[DD-r2SCANH] gamma-magnesium orthogermanate, +1.2% [001] uniaxial strain: computed smallest direct gap = 6.774 eV; vs experimental value: Mg2GeO4 (spinel, Fd-3m): optical gap 5.1 eV (film, spectroscopic ellipsometry)
[HSE06+D3(BJ)] orthorhombic CCl2F2 (R-12) (Fdd2, No. 43), at a pressure of 6 GPa: computed smallest direct gap = 7.253 eV